Computed values

compound; symmetry; system; functional; E − E(P63mc, form 1) [meV/atom]
15R-ZnS; No. 160; -; MACE-MPA-0+D3(BJ) (machine-learned potential); 2.21
wurtzite SiC; -; wurtzite starting geometry; MACE-MPA-0 (machine-learned potential); 7.25